Simulation summary

| formula | case | theory | remark | effective coordination number of fluorine | mean F bond length [Å] |
|---|---|---|---|---|---|
| polar orthorhombic (Pca21) ZrO₂ with Gd on 3.12% of the cation sites and F on 1.56% of the anion sites | 0 GPa, Zr₃₁GdO₆₃F quasirandom supercell, single configuration | r2SCAN+rVV10 | - | 3.0 | 2.216 |
| tetragonal (P42/nmc) HfO2 with La on 12.5% of the cation sites and F on 6.25% of the anion sites | stress-free, one quasi-random Hf28La4O60F4 cell | r2SCAN+rVV10 | the tetragonal cell is distorted, and is tetragonal only on average | 2.8 | 2.250 |